First-principles data

We ran transition-state theory on rev-vdW-DF2//r2SCAN+rVV10 on RuO4 adsorbed on a full inhibitor layer of octylphosphonic acid (bound by OctPO3H2 + OH* → PC8H18O3* + H2O; 4.1 per nm²), less one molecule per cell, on OH-terminated amorphous SiO2 (4.1 OH nm⁻²) (1.45 nm² periodic slab, gas held at 10 Pa) (remark: not checked against measurements; one patch of a glass that a learned potential made; the reference layer relaxed to a lower form; the slab has a lower form; with estimated vibrations) and found that its log10 θeq of the intact molecule at 250 °C, neglecting reactions is -7.7.